DFT results

Q: What does DFT-r2SCAN give for YMgPt [P-62m]?
A: The energy given off on taking up solid Mg is 0.02 eV per Mg atom and the mass that the first step takes up as Mg is 17.3 %.

Task: estimate the HSE06 + SOC result for the interface of In0.625Al0.1875Ga0.1875As with In0.5625Al0.4375As0.5P0.5, (001) orientation, at the in-plane lattice constant of InP.
Answer: electron barrier from the first layer into the second 0.521 eV, hole barrier from the first layer into the second 0.298 eV, calculated first layer's gap 0.856 eV and calculated second layer's gap 1.67 eV

Task: estimate the r2SCAN+rVV10 with HSE06 band edges result for the Fd-3m Ag2MoO4 (111)/P63/mmc MoSe2 (0001) interface.
Answer: valence offset (film less substrate) -0.120 eV and conduction offset (film less substrate) 1.97 eV

Q: What does r2SCAN+rVV10 with HSE06 band edges give for the Fm-3m BaO (100)/P-43m Cu3NbS4 (100) interface?
A: The valence offset (film less substrate) is 0.563 eV and the conduction offset (film less substrate) is 1.21 eV.

Q: What does r2SCAN+rVV10 give for a R-3m Ba3V2O8 (0001)/R-3m Ba3Nb2O8 (0001) junction?
A: The work of separation is 1.48 J/m², the shortest distance across is 2.73 Å and the interface dipole is 0.101 eV.

Task: estimate the r2SCAN+rVV10 with HSE06 band edges result for Fm-3m ZrO2 (111) covered by P21/m Ir4Si5 (100) (remark: this method failed a lab check: a barrier's change between two metals on one substrate).
Answer: electron barrier 0.836 eV and hole barrier 4.16 eV

Q: What does r2SCAN+rVV10 with HSE06 band edges give for the Pm-3m KZnF3 (100)/Fd-3m CoCr2O4 (100) interface?
A: The valence offset (film less substrate) is -2.70 eV and the conduction offset (film less substrate) is -0.178 eV.

Task: estimate the r2SCAN+rVV10 result for a P63/mmc Mg (10-10)/Pnnm PtGe2 (101) junction, lattice match 2.
Answer: shortest distance across 2.55 Å

Experimentally, the interface of GaSb with AlSb has a conduction band offset of 0.487 eV (AlSb's edge is the higher, 300 K) and a valence band offset of 0.4 eV (in size, superlattice, photoemission).
Q: What does HSE06 + SOC give for GaSb/AlSb on AlSb(001)?
A: The electron barrier from the first layer into the second is 0.564 eV, the hole barrier from the first layer into the second is 0.513 eV, the calculated first layer's gap is 0.466 eV and the calculated second layer's gap is 1.54 eV.

Q: What does r2SCAN+rVV10 with HSE06 band edges give for the P-4m2 AlInP2 (100) [zincblende (110)]/I4/m Ba2CaWO6 (101) interface, lattice match 4?
A: The valence offset (film less substrate) is 1.63 eV and the conduction offset (film less substrate) is -0.426 eV.

Task: estimate the DFT-PBEsol result for Ca4 Pb3 Sn1 [P4/mmm, tetragonal].
Answer: formation energy -0.60 eV per atom

Q: What does r2SCAN+rVV10 give for a P42/mnm IrO2 (100)/Fm-3m RbCl (100) junction, lattice match 2?
A: The shortest distance across is 2.37 Å and the interface dipole is 3.01 eV.

Task: estimate the DFT-r2SCAN result for ZrNb2AlC2 [Cmcm].
Answer: volume 14.2 Å³ per atom

Q: What does r2SCAN+rVV10 give for Mo (110) on top of Ga2O3 (100) (β-gallia structure) (remark: this method failed a lab check: a work of adhesion's change between two substrates)?
A: The work of separation is 1.73 J/m², the work of adhesion (at most twice the metal's surface energy) is 1.73 J/m² and the contact angle is 119 degrees.

Q: What does r2SCAN+rVV10 give for Fm-3m HoTe(100) on Fm-3m NaBr(100)?
A: The shortest distance across is 3.07 Å and the interface dipole is 0.748 eV.

Q: What does r2SCAN+rVV10 with HSE06 band edges give for 1L-ZrSeS/1L-WSi2N4 (remark: this method failed a lab check: barrier for holes)?
A: The hole barrier from the lower sheet into the upper is 0.592 eV.

Task: estimate the DFT-r2SCAN result for NaLa2CuGa2Ta2O12 [P42/n].
Answer: shear modulus 88 GPa and Young's modulus 227 GPa

Task: estimate the r2SCAN+rVV10 result for a Fm-3m ZrN (100)/Pm-3m ScAl3 (100) junction.
Answer: work of separation 1.75 J/m², shortest distance across 2.25 Å and contact potential -2.31 eV

Task: estimate the r2SCAN+rVV10 result for a C2/m Sc2Si2O7 (010)/P-31m InSiTe3 (0001) junction.
Answer: work of separation 0.383 J/m², shortest distance across 3.06 Å and interface dipole 0.0986 eV

Q: What does r2SCAN+rVV10 with HSE06 band edges give for the Fm-3m BaSe (100)/Pnma Ca2Ge (100) interface?
A: The valence offset (film less substrate) is -2.39 eV and the conduction offset (film less substrate) is -0.421 eV.

Task: estimate the r2SCAN+rVV10 result for Pnma Ca2Si(001) on Ibam Ba2ZnSb2(010).
Answer: work of separation 0.692 J/m², shortest distance across 3.20 Å and interface dipole 0.184 eV

Q: What does r2SCAN+rVV10 give for a Fm-3m KF (100)/P4/nmm SrTiN2 (001) junction?
A: The work of separation is 1.01 J/m², the shortest distance across is 2.53 Å and the interface dipole is -0.979 eV.

Task: estimate the DFT-r2SCAN result for a Pt contact to InGaAs2 (001).
Answer: interface energy -0.402 J/m²

Q: What does r2SCAN+rVV10 give for a P-3m1 La2O3 (0001)/Cmcm Ta3N5 (001) junction?
A: The work of separation is 2.15 J/m², the shortest distance across is 1.90 Å and the interface dipole is -0.0837 eV.

Q: What does r2SCAN+rVV10 with HSE06 band edges give for the F-43m AlSb (110)/P213 FeSi (110) interface?
A: The valence offset (film less substrate) is -0.0409 eV and the conduction offset (film less substrate) is 0.0576 eV.

Q: What does r2SCAN+rVV10 with HSE06 band edges give for Ni (001) on top of BeO (10−10) (wurtzite type)?
A: The electron barrier is 5.22 eV.

Q: What does a dielectric-dependent hybrid + SOC give for β-Al0.25In0.25Ga1.5O3/β-Al0.75In0.5Ga0.75O3 on β-Ga2O3(001) (remark: this method failed a lab check: barrier for holes)?
A: The hole barrier from the first layer into the second is -0.107 eV.

Task: estimate the r2SCAN+rVV10 with HSE06 band edges result for P63mc AlN (10-10) covered by Fm-3m HoTe (100) (remark: this method failed a lab check: a barrier's change between two metals on one substrate; 4f levels left out).
Answer: electron barrier 2.18 eV and hole barrier 3.47 eV

Task: estimate the r2SCAN+rVV10 with HSE06 band edges result for I-42d CuAlTe2 (110) covered by P6/mmm TaB2 (10-11) (remark: this method failed a lab check: a barrier's change between two metals on one substrate).
Answer: electron barrier 1.37 eV and hole barrier 0.742 eV

Task: estimate the r2SCAN+rVV10 result for an Im-3m K (111)/P63/mmc V2AlC (0001) junction.
Answer: work of separation 1.10 J/m², shortest distance across 3.01 Å and contact potential -2.62 eV

Q: What does r2SCAN+rVV10 with HSE06 band edges give for 1L-WSeTe/1L-WS2?
A: The electron barrier from the lower sheet into the upper is 0.591 eV.

Task: estimate the r2SCAN+rVV10 result for a F-43m ZnTe (110)/Pm-3m BaSnO3 (100) junction.
Answer: work of separation 0.720 J/m², shortest distance across 2.01 Å and interface dipole 0.978 eV